Calculated properties

rhombohedral Sn2Hf5 in No. 166 by r2SCAN (remark: the magnetic order is undecided) -> maximum local moment m_max 0.28 μB, saturation magnetisation μ_0M_s 0.00 T, magnitude of the spin polarization at the Fermi level 0.00 %, energy gain of the FM state over the most stable alternative spin configuration -2 meV per magnetic atom
pyrochlore Tc2Nd2O7 by r2SCAN (remark: 4f moments left out) -> maximum local moment m_max 1.71 μB, saturation magnetisation μ_0M_s 0.00 T, energy gain of the FM state over the most stable alternative spin configuration -63 meV per magnetic atom